Calculated properties

According to r²SCAN+U+rVV10, SrMn2O4 (strontium manganese oxide) [P2/c] has a total magnetic moment per atom of 0.0 Bohr magnetons per atom.